Within PBEsol on r2SCAN geometries, an Ir substitutional on Al (IrAl) in titanium trialuminide [I4/mmm, No. 139] (lowest-energy inequivalent site, rich limits bounded by the elemental phases or spontaneous vacancy formation, competing compounds not considered) (remark: not checked against measurements) is found to have a dissolution energy of Ir from bulk Ir (Ti-rich) of -0.87 eV and a dissolution energy of Ir from bulk Ir (Al-rich) of -0.33 eV.
Within r2SCAN+rVV10, one Kr atom in amorphous SiO2 (low density) (min.-energy site, 1 cell, d(center–nearest atom) = 3.42 Å in pristine glass, min. contact d(Kr···O) = 3.44 Å) (remark: not checked against measurements; the glass is a bond-switching model) is found to have a solution energy E_sol (gas-phase reference, negative = bound) of -0.25 eV and a zero-point energy correction to the solution energy of 0.01 eV.
Within RPBE on r2SCAN geometries, a Zn substitutional on Ta (ZnTa) in tantalum carbide [Fm-3m, No. 225] (Δμi ≤ 0 and vacancy E_f ≥ 0 as the only bounds on the rich limits, no limits from other compounds) (remark: not checked against measurements) is found to have a dissolution energy of Zn from bulk Zn (Ta-rich) of 2.62 eV and a dissolution energy of Zn from bulk Zn (C-rich) of 2.20 eV.
Within r2SCAN+rVV10, one NO molecule in Si4O5N2 (amorphous) (min.-energy site, 1 cell, d(center–nearest atom) = 2.69 Å in pristine glass, min. contact d(N···O) = 2.72 Å) (remark: not checked against measurements; a learned potential made the glass; the search can miss sites where the gas takes an electron or reacts) is found to have a solution energy E_sol (gas-phase reference, negative = bound) of -0.28 eV and a zero-point energy correction to the solution energy of 0.04 eV.
Within rev-vdW-DF2 on r2SCAN+rVV10 geometries, one Xe atom in a-SiOCN (11 at.% H, Si40O40N18C10H14 supercell) (min.-energy site, 1 cell, d(center–nearest atom) = 3.18 Å in pristine glass, min. contact d(Xe···H) = 3.20 Å) (remark: not checked against measurements; the glass is a bond-switching model) is found to have a solution energy E_sol (gas-phase reference, negative = bound) of -0.46 eV.
an extra Sb atom in organosilicate glass (SiCOH) with two methyl groups to three Si (charge +1, Fermi level at mid-gap, mean over cells' lowest sites) was studied in PBEsol on r2SCAN geometries (remark: not checked against measurements; the glass is a bond-switching model), where its dissolution energy relative to bulk Sb equals 2.75 eV and its solution energy with a gas-phase Sb atom as reference equals -0.35 eV.
Within PBE0-D3(BJ) on r2SCAN+rVV10 geometries, one NH3 molecule in hydrogenated amorphous silicon carbide (SiC:H) with 42% H (modelled as Si40C44H60) (at one cell's lowest site, centred 2.28 Å from the nearest atom of the undisturbed glass, closest contact H to H 1.97 Å) (remark: not checked against measurements; the glass is a bond-switching model) is found to have a solution energy E_sol (gas-phase reference, negative = bound) of -0.27 eV.
an Ti atom dissolved interstitially in amorphous W36Si14N50 (largest-void insertion with ionic relaxation, mean of the per-site values) was studied in PBEsol on r2SCAN geometries (remark: not checked against measurements; a learned potential made the glass; the glass settled further at some sites), where its dissolution energy relative to bulk Ti equals -2.41 eV.
N bound to the Ir vacancy in AlIr [Pm-3m, No. 221] (N adjacent to 4 Al and 1 Ir, including the cost of creating the Ir vacancy, relative to gas-phase N2 and pure iridium) was studied in DFT-r2SCAN (remark: not checked against measurements; the real crystal is probably full of vacancies, unlike this ideal one), where its solution energy E_sol excluding zero-point energy equals 1.52 eV and its solution energy E_sol including zero-point energy equals 1.55 eV.
an Re atom dissolved interstitially in amorphous Ru50Ta50 (largest-void insertion with ionic relaxation, mean of the per-site values) was studied in RPBE on r2SCAN geometries (remark: not checked against measurements; a learned potential made the glass), where its dissolution energy relative to bulk Re equals 0.39 eV and its E_sol(TS) of the lowest-barrier hop, ref. bulk Re equals 1.76 eV.
Within DFT-r2SCAN, H in an interstitial position (H_i) in rhodium [Fm-3m, No. 225] (energetically preferred site, H with 6 neighboring Rh, referenced to H2 gas) is found to have a solution energy E_sol excluding zero-point energy of 0.27 eV and a solution energy E_sol including zero-point energy of 0.25 eV.
an extra Mo atom in amorphous In2O3 (charge +6, Fermi level at mid-gap, mean over cells' lowest sites) was studied in r2SCAN+rVV10 on r2SCAN geometries (remark: not checked against measurements; a learned potential made the glass), where its dissolution energy relative to bulk Mo equals -7.04 eV and its solution energy with a gas-phase Mo atom as reference equals -13.02 eV.
One NO molecule in hydrogenated amorphous SiCN with 21 atomic percent hydrogen (simulated as Si46N32C26H28) (min.-energy site, 1 cell, d(center–nearest atom) = 2.41 Å in pristine glass, min. contact d(N···H) = 2.19 Å) was studied in r2SCAN+rVV10 (remark: not checked against measurements; the glass is a bond-switching model; the search can miss sites where the gas takes an electron or reacts; for the intact gas, which may also react with the glass), where its solution energy E_sol (gas-phase reference, negative = bound) equals -0.39 eV and its zero-point energy correction to the solution energy equals 0.03 eV.
A W substitutional on Nb (WNb) in niobium nitride [P-6m2, No. 187] (Δμi ≤ 0 and vacancy E_f ≥ 0 as the only bounds on the rich limits, no limits from other compounds) was studied in optB86b-vdW on r2SCAN geometries (remark: not checked against measurements), where its dissolution energy of W from bulk W (Nb-rich) equals 1.40 eV and its dissolution energy of W from bulk W (N-rich) equals -1.27 eV.
Within PBEsol on r2SCAN geometries, amorphous SiOₓ (x = 1.5) containing one interstitial In atom (q = +1, EF = Eg/2 above the VBM, average of the lowest-energy sites of all cells) (remark: not checked against measurements; the glass is a bond-switching model) is found to have a dissolution energy relative to bulk In of 1.31 eV and a solution energy with a gas-phase In atom as reference of -1.42 eV.
Ru in an interstitial position (Ru_i) in molybdenum mononitride [Pnma, No. 62] was studied in optB86b-vdW on r2SCAN geometries (remark: not checked against measurements; the perfect host can distort, which makes this less sure), where its dissolution energy of Ru, referenced to bulk Ru equals 6.91 eV.